First-principles data

N12-SX run on dipalladium silicide (Pd₂Si) (space group P31m) finished: average DOS within approximately ±0.4 eV of the Fermi level = 0.150 states/eV per atom